First-principles data

When the reaction O-H* + Hf(NMe2)4 → O-Hf(NMe2)3* + HNMe2 (Hf(NMe2)4 = tetrakis(dimethylamido)hafnium) at a full inhibitor layer of CF3COOH (bound by CF3COOH + OH* → C2O2F3* + H2O; 4.2 per nm²), less one molecule per cell, on OH-terminated amorphous HfO₂ (6.7 OH nm⁻²) (1.19 nm² cell) is calculated with ωB97M-V//r2SCAN+rVV10 (remark: not checked against measurements; from a constrained structure, not a true saddle; one patch of a glass that a learned potential made), the saddle-point energy relative to the isolated reactants is -0.56 eV, the energy barrier with respect to the adsorbed state is 0.45 eV and the ETS(inhibited) − ETS(uninhibited), each at its best site is 1.57 eV.
We ran HSE06-D3(BJ)//r2SCAN+rVV10 on the reaction N-H* + MoO2Br2 → N-MoO2Br* + HBr at a full inhibitor layer of acetic acid (bound by AcOH + NH2* → C2H3O2* + NH3; 4.3 per nm²) on amorphous Si₃N₄ with 4.3×10¹⁴ cm⁻² NH₂ and 4.3×10¹⁴ cm⁻² NH (1.16 nm² cell) (remark: not checked against measurements; its edge-sharing tetrahedra may be unusually reactive; one patch of a glass that a learned potential made; the slab has a lower form) and found that its saddle-point energy relative to the isolated reactants is 0.36 eV, its energy barrier with respect to the adsorbed state is 1.51 eV, its ETS(inhibited) − ETS(uninhibited), each at its best site is 1.55 eV, its E(adsorbed products) − E(separated reactants) is -0.22 eV and its ΔE_rxn (separated reactants → separated products) is -0.21 eV.
We ran r2SCAN on r2SCAN+rVV10 geometries on the reaction Si-CH3 + H2O → Si-OH + CH4 of one molecule with one Si-CH3 bond in hydrogenated amorphous silicon carbonitride (SiCN:H) with 39% H (modelled as Si36N22C28H54) (at one 1.86 Å bond picked for a low transition state, with the attacked Si bonded to 3 N and 1 C, and the leaving C to 3 H and 1 Si at angles of 109°, 112° and 113° to the bond) (remark: barely checked against measurements; the glass is a bond-switching model; probably about 0.2 eV too low, to judge by coupled cluster on molecules) and found that its transition-state energy relative to the gas-phase molecule and pristine glass is 1.65 eV and its transition-state energy above the molecule's lowest state beside the bond is 1.88 eV.
We ran rev-vdW-DF2//r2SCAN+rVV10 on the reaction RuO4 → RuO3* + O* at a full inhibitor layer of butylamine (bound by BuNH2 → C4H10N* + ½ H2; 2.5 per nm²) on pristine Ru(0001) (1.57 nm² cell) (remark: not checked against measurements; from a constrained structure, not a true saddle; its electronic state is in doubt) and found that its saddle-point energy relative to the isolated reactants is -4.01 eV, its energy barrier with respect to the adsorbed state is 0.53 eV and its ETS(inhibited) − ETS(uninhibited), each at its best site is 0.52 eV.